Simulation summary

r²SCAN run on MgNiPtZn (I4̄m2, #119) finished: modulus of elasticity in shear = 54.3 GPa, Young modulus = 145 GPa, ν = 0.34, density = 10.4 g cm⁻³, B = 147 GPa, A^U = 2.7
r²SCAN run on AgAu2Bi2 (P4/mbm) finished: real part of the dielectric constant at a wavelength of 633 nm = -12, Im(ε) at 633 nm = 27
r²SCAN run on Mg₆IrBi₂ (P6̄2m, #189) finished: Bader volume averaged over Mg sites = 7.7 Å3, Bader volume averaged over Ir sites = 54.2 Å3, Bader volume averaged over Bi sites = 52.6 Å3
r²SCAN run on Hf₂CuGa₃ (Cm, #8) finished: formation energy per atom = -0.49 eV atom⁻¹
r²SCAN run on ordered HfPdAgIn₀.₅Al₀.₅ (P4̄m2, #115) finished: occupation n_5d per Hf atom = 3.0, occupied Hf 5d band centre relative to EF = -2.64 eV, occupation n_4d per Pd atom = 9.2, occupied Pd 4d band centre relative to EF = -3.63 eV, occupation n_4d per Ag atom = 9.7, occupied Ag 4d band centre relative to EF = -5.84 eV
r²SCAN run on Mg2Al (Cmcm) finished: Al 3p projected DOS at the Fermi level (states/eV per Al atom) = 0.44
r²SCAN+rVV10 run on Rb₃GdP₂S₈ (P2₁, #4) finished: mean Bader effective charge QB of Rb = 0.84 e, mean Bader effective charge QB of Gd = 1.95 e, mean Bader effective charge QB of P = 1.64 e, mean Bader effective charge QB of S = -0.97 e
r²SCAN run on Bi₂TeO₅ (P2₁/c, #14) finished: DOS effective mass md* of the conduction band = 4.0 m₀, effective conduction band density of states (300 K) = 2e+20 per cm³, energy difference between the first and second conduction bands = 0.29 eV, hole effective mass mp* = 3.1 m₀, hole density-of-states effective mass = 4.7 m₀, effective density of states at the valence band edge at 300 K = 2.6e+20 per cm³
r²SCAN run on TiTaB4 (P6/mmm) finished: absorption cross section per unit volume of a small sphere in water from 400 to 700 nm = 18 μm²/μm³, absorption cross section per unit volume of a small sphere in water from 700 to 1350 nm = 5.4 μm²/μm³
r²SCAN+U+rVV10 run on Tl2Co3Br8 (C2/m) finished: minimum Co–Br interatomic distance = 2.57 Å, minimum Tl–Br interatomic distance = 3.20 Å
r²SCAN+U run on BaMnSnF₆ (P3, #143) finished: bulk elastic modulus = 50 GPa
r²SCAN run on TbPdTl (P6̄2m, #189) finished: occupation n_5d per Tb atom = 2.0, occupied Tb 5d band centre relative to EF = -2.34 eV, occupation n_4d per Pd atom = 9.3, occupied Pd 4d band centre relative to EF = -3.22 eV, occupation n_6s per Tl atom = 1.3, occupied Tl 6s band centre relative to EF = -7.01 eV